DFT results

lithium thioantimonate in I-42m
functional: DFT-PBEsol
formation energy: -0.85 eV/atom

HgMg2Se4Zn in P4mm
functional: DFT (r2SCAN)
density of states within about 0.2 eV of the Fermi level: 0.099 states/eV per atom